Computed values

gas-phase reaction Al(N(CH3)2)2(hfac) → Al(N(CH3)2)2 + hfac, hfac: hexafluoroacetylacetonate
functional: r²SCAN+rVV10//PBE0-D3(BJ)
remark: not checked against measurements
reaction enthalpy at 298 K: 563.0 kJ/mol

otherwise H-covered Si(110), reaction F* + H* → HF(g) (recombinative desorption) at two bonded surface atoms (Si-F and Si-H), 1.25 nm² cell
functional: r²SCAN+rVV10
zero-point energy correction to the activation energy: -0.07 eV
ΔZPE of reaction (to separated products): -0.04 eV

amorphous In-Ga-Zn-O (In:Ga:Zn = 2:2:1), O atom (neighbours In at 2.09 Å (which has 5 O), In at 2.10 Å (6 O), In at 2.10 Å (3 O); 3.03 Å from the defect) at interstitial H (charge -1; as H on metal; nearest metals In at 1.7 Å, In at 3.1 Å, In at 3.2 Å, Ga at 3.4 Å and Ga at 3.5 Å)
functional: HSE06 on r²SCAN geometries
remark: such values missed their lab check; a learned potential made the glass; usually not the lowest form at this charge; includes a lasting rearrangement of the glass
C_Q(¹⁷O): 4.60 MHz
electric-field-gradient (EFG) asymmetry η: 0.66

second transition state for hydrolysis of the Si–N bond in the SiCN cluster model Si(OH)₃-N(CH₃)₂ in water, 3 further explicit waters, in pure water, associative path; at this point: Si-N breaks and H transfer
functional: B3LYP-D4/C-PCM
Si-N bond distance (bond to the leaving group): 2.573 Å
imaginary frequency magnitude: 54 cm⁻¹

monoclinic gallia, V_O, neutral defect on the three-coordinate oxygen site adjoining two Ga-centered octahedra, averaged over crystal directions
functional: HSE06 (partly with r²SCAN force constants) + T-matrix and Boltzmann transport
remark: the same calculation in r2SCAN missed its lab check; a lower structure may have been missed; this charge state may not be the stable one
defect density threshold for 10% suppression of κ_ph at T = 300 K: 4.5e+19 cm^-3
defect density threshold for 50% suppression of κ_ph at T = 300 K: 9.5e+20 cm^-3

pristine Mo(110), surface Mo atom (bonded to 10 Mo, and to 3 C of the adsorbate; 0.2 Å above the adsorbate-free surface's top heavy atom) beside the adsorbed product of the step Pt(MeCp)Me3 → Pt(MeCp)Me2* + Me*, adsorption density 0.89 nm⁻²
functional: r²SCAN ΔSCF on r²SCAN+rVV10 geometries
remark: its lab check passed, but had no case like this; the product may have lower forms
molybdenum 3d5/2 electron binding energy below the Fermi level after calibration against a single experimental peak: 227.87 eV
ΔBE(Mo 3d5/2) vs. the substrate peak: -0.03 eV
Mo 3d5/2 XPS shift due to initial-state effects, measured from the substrate's own peak: 0.04 eV
screening component of the substrate-referenced molybdenum 3d5/2 binding-energy shift: -0.07 eV

a-Si₃N₄ slab terminated by NH₂ (4.3 nm⁻²) and NH (4.3 nm⁻²), reaction C5H9O2* + H2O → tBuCOOH + OH* at a full inhibitor layer of pivalic acid (bound by tBuCOOH + NH2* → C5H9O2* + NH3; 3.4 per nm²), in-plane cell area 1.16 nm², pressure of the gas 10 Pa
functional: transition-state theory on r²SCAN+rVV10
remark: this method missed its lab check on layers' densities and losses; its edge-sharing tetrahedra may be unusually reactive; one patch of a glass that a learned potential made; the slab has a lower form
k_B T² d ln k_des/dT for the gaseous product at 250 °C: 0.87 eV
log10(ν_des / s⁻¹) of the gaseous product at 250 °C: 17.7
log10 of the first-order rate constant for desorption of the gaseous product in s⁻¹ at 250 °C: 9.2

F-terminated amorphous HfO₂ (6.7 F nm⁻²), inhibitor layer of butanethiol (bound by BuSH + F* → C4H9S* + HF), in-plane cell area 1.19 nm²
functional: rev-vdW-DF2//r²SCAN+rVV10
remark: r2SCAN+rVV10 missed its lab check on layers' densities and losses; one patch of a glass that a learned potential made; sensitive to the site; the full layer is unfavourable at 200 °C and 100 Pa; the slab has a lower form; this layer may not form
reaction energy per added molecule from 3.3 to 4.2 per nm²: 0.66 eV
reaction energy per added molecule from 4.2 to 5 per nm²: 1.22 eV

formation of the Ru(OH)⁺/O⁻ ion pair in electron collisions with free RuO(OH) molecules
functional: B2GP-PLYP-D3(BJ)//ωB97X-D3(BJ)
remark: not checked against measurements; a ground state's spin is unsure
thermodynamic energy threshold E_thr at 0 K: 11.78 eV

reaction TiCpCl3* + H* → TiCl3* + CpH* on Al-terminated γ-TiAl(110)
functional: rev-vdW-DF2
remark: this method puts whole depositions too far uphill
ΔE of reaction with adsorbates at infinite separation: 0.26 eV

a-SiO₂ (4.1 OH/nm²), reaction [C2H3O2]* + Ru(dmbd)(CO)3 → [C2H3O2]Ru(dmbd)(CO)2* + CO (Ru(dmbd)(CO)3 = tricarbonyl(2,3-dimethylbutadiene)ruthenium) at a full inhibitor layer of acetic acid (bound by AcOH + OH* → C2H3O2* + H2O; 3.4 per nm²), less one molecule per cell,, in-plane cell area 1.45 nm², pressure of the gas 10 Pa
functional: transition-state theory on r²SCAN+rVV10
remark: not checked against measurements; one patch of a glass that a learned potential made; the slab has a lower form; with estimated vibrations
k_B T² d ln k_des/dT for the gaseous product at 250 °C: 0.15 eV
log10(ν_des / s⁻¹) of the gaseous product at 250 °C: 12.8
log10 of the first-order rate constant for desorption of the gaseous product in s⁻¹ at 250 °C: 11.4

Me-amd* + HCOOH* → HMe-amd* + HCOO* on the Rh(111) surface, HMe-amd: N,N'-dimethylacetamidine, Me-amd: N,N'-dimethylacetamidinate
functional: harmonic transition-state theory on RPBE//rev-vdW-DF2
log10 of the forward rate coefficient in s⁻¹ per surface site at 200 °C, for unit coverages of the reactants: 6.9
log10 of the forward rate coefficient in s⁻¹ per surface site at 300 °C, for unit coverages of the reactants: 7.8
log10 of the forward rate coefficient in s⁻¹ per surface site at 400 °C, for unit coverages of the reactants: 8.4
log10 of the reverse rate coefficient in s⁻¹ per surface site at 300 °C, for unit coverages of the reacting species: 10.0